Computed values

Task: estimate the r²SCAN result for CaNi2Zn3 in P6/mmm.
Answer: formation energy -0.29 eV/atom